| Compound | Case | Functional | Remark | Result |
|---|---|---|---|---|
| hcp Ru(0001) under a thin melt-quenched Si3N4 layer | layer of 48 atoms per nm², mean of 2 samples, 101 Å² surface cell | PBEsol + Boltzmann transport | the same calculation in r2SCAN missed its lab check; a learned potential made the layer | diffuseness 1 - p of electron scattering (share of drift momentum lost, 0 if specular) 0.794; added resistivity times thickness per surface of a thick film 5.71 μΩ cm nm |
| uncoated, contaminant-free fcc Ir(100) with an atomically flat surface | cell cross-section parallel to the surface: 118 Å² | r2SCAN + Boltzmann transport | this method missed its lab check | diffuseness 1 - p of electron scattering (share of drift momentum lost, 0 if specular) 0.267; added resistivity times thickness per surface of a thick film 1.98 μΩ cm nm; diffuseness 1 - p of electron scattering (share of drift momentum lost, 0 if specular) (before relaxation) 0.288; added resistivity times thickness per surface of a thick film (if it were fully diffuse) 7.41 μΩ cm nm |
| Pnma Rh2Si(010) under a thin melt-quenched SiO2 layer | layer atom density 37 per nm², sample mean (N = 2), simulation cell area 80 Å² | LAK + Boltzmann transport | the same calculation in r2SCAN missed its lab check on pure metals; a learned potential made the layer; a wider cell would probably scatter more | diffuseness 1 - p of electron scattering (share of drift momentum lost, 0 if specular) 0.675; added resistivity times thickness per surface of a thick film (averaged over current directions) 16.18 μΩ cm nm; added resistivity times thickness per surface of a thick film (current along [100]) 21.58 μΩ cm nm; added resistivity times thickness per surface of a thick film (current along [001]) 10.78 μΩ cm nm |
| fcc Cu(111) roughened by a half-monolayer strip of its own atoms between two straight steps | terrace width of about 13.1 Å, 66 Å² surface unit cell | LAK + Boltzmann transport | the same calculation in r2SCAN missed its lab check | diffuseness 1 - p of electron scattering (share of drift momentum lost, 0 if specular) 0.353; added resistivity times thickness per surface of a thick film (averaged over current directions) 4.14 μΩ cm nm; added resistivity times thickness per surface of a thick film (current along [10-1], parallel to the steps) 2.65 μΩ cm nm; added resistivity times thickness per surface of a thick film (current along [1-21], across the steps) 5.64 μΩ cm nm |
| C adatom on Si-terminated NiSi2(111) (fluorite structure), one per surface cell | (Ni) subsurface layer 0.78 Å below the top layer as cut, in-plane cell area 151 Å² | PBEsol + Boltzmann transport | the same calculation in r2SCAN missed its lab check on pure metals | diffuseness 1 - p of electron scattering (share of drift momentum lost, 0 if specular) 0.590; added resistivity times thickness per surface of a thick film 16.71 μΩ cm nm; diffuse-scattering cross-section per defect 13.9 Å²; rise in resistivity times thickness over the clean surface's, scaled to one defect per nm² 3.93 μΩ cm nm |
| I4/mmm Pt2Si(112) with one adsorbed Cl atom per cell | cell cross-section parallel to the surface: 137 Å² | PBEsol + Boltzmann transport | the same calculation in r2SCAN missed its lab check on pure metals | diffuseness 1 - p of electron scattering (share of drift momentum lost, 0 if specular) 0.830; added resistivity times thickness per surface of a thick film (averaged over current directions) 25.07 μΩ cm nm; added resistivity times thickness per surface of a thick film (current along [11-1]) 20.86 μΩ cm nm; added resistivity times thickness per surface of a thick film (current along [1-10]) 29.25 μΩ cm nm; diffuse-scattering cross-section per defect 6.9 Å²; rise in resistivity times thickness over the clean surface's, scaled to one defect per nm² 2.08 μΩ cm nm |
| thin melt-and-quench SiO2 overlayer on the (010) surface of MnP-type PdSi | layer atom density 39 per nm², sample mean (N = 2), simulation cell area 137 Å² | PBEsol + Boltzmann transport | the same calculation in r2SCAN missed its lab check on pure metals; a learned potential made the layer | diffuseness 1 - p of electron scattering (share of drift momentum lost, 0 if specular) 0.931; added resistivity times thickness per surface of a thick film (averaged over current directions) 21.76 μΩ cm nm; added resistivity times thickness per surface of a thick film (current along [100]) 16.13 μΩ cm nm; added resistivity times thickness per surface of a thick film (current along [001]) 27.43 μΩ cm nm |
| flat, clean (110) facet of CsCl-structured ScAl | (1×1) surface cell | PBEsol + Boltzmann transport | the same calculation in r2SCAN missed its lab check on pure metals; the bare face reconstructs in a wider cell | diffuseness 1 - p of electron scattering (share of drift momentum lost, 0 if specular) 0.033; added resistivity times thickness per surface of a thick film (averaged over current directions) 1.24 μΩ cm nm; added resistivity times thickness per surface of a thick film (current along [001]) 0.11 μΩ cm nm; added resistivity times thickness per surface of a thick film (current along [1-10]) 2.36 μΩ cm nm; diffuseness 1 - p of electron scattering (share of drift momentum lost, 0 if specular) (before relaxation) 0.029; added resistivity times thickness per surface of a thick film (if it were fully diffuse) 37.96 μΩ cm nm |
| body-centered cubic Mo(110) with one adsorbed Ta atom in each surface cell | cell cross-section parallel to the surface: 112 Å² | PBEsol + Boltzmann transport | the same calculation in r2SCAN missed its lab check | diffuseness 1 - p of electron scattering (share of drift momentum lost, 0 if specular) 0.433; added resistivity times thickness per surface of a thick film (averaged over current directions) 4.44 μΩ cm nm; added resistivity times thickness per surface of a thick film (current along [001]) 5.10 μΩ cm nm; added resistivity times thickness per surface of a thick film (current along [1-10]) 3.77 μΩ cm nm; diffuse-scattering cross-section per defect 36.5 Å²; rise in resistivity times thickness over the clean surface's, scaled to one defect per nm² 3.74 μΩ cm nm |
| adatom-roughened Ru2Al3(110) (Os2Al3 prototype, host atoms on random lattice sites, θ = 0.5 ML) | mean over 2 configurations, 155 Å² surface unit cell | LAK + Boltzmann transport | the same calculation in r2SCAN missed its lab check on pure metals | diffuseness 1 - p of electron scattering (share of drift momentum lost, 0 if specular) 0.824; added resistivity times thickness per surface of a thick film (averaged over current directions) 42.27 μΩ cm nm; added resistivity times thickness per surface of a thick film (current along [1-10]) 26.58 μΩ cm nm; added resistivity times thickness per surface of a thick film (current along [001]) 57.96 μΩ cm nm |
| bcc W(110) roughened by a half-monolayer strip of its own atoms between two straight steps | terrace width of about 12.9 Å, 71 Å² surface unit cell | LAK + Boltzmann transport | the same calculation in r2SCAN missed its lab check | diffuseness 1 - p of electron scattering (share of drift momentum lost, 0 if specular) 0.487; added resistivity times thickness per surface of a thick film (averaged over current directions) 7.94 μΩ cm nm; added resistivity times thickness per surface of a thick film (current along [1-1-1], parallel to the steps) 5.92 μΩ cm nm; added resistivity times thickness per surface of a thick film (current along [1-12], across the steps) 9.98 μΩ cm nm |
| CsCl-type IrAl(110) with one adsorbed F atom per cell | 101 Å² surface cell | LAK + Boltzmann transport | the same calculation in r2SCAN missed its lab check on pure metals; a wider cell would probably scatter more | diffuseness 1 - p of electron scattering (share of drift momentum lost, 0 if specular) 0.296; added resistivity times thickness per surface of a thick film (averaged over current directions) 14.47 μΩ cm nm; added resistivity times thickness per surface of a thick film (current along [001]) 2.38 μΩ cm nm; added resistivity times thickness per surface of a thick film (current along [1-10]) 26.92 μΩ cm nm; diffuse-scattering cross-section per defect 1.2 Å²; rise in resistivity times thickness over the clean surface's, scaled to one defect per nm² 0.58 μΩ cm nm |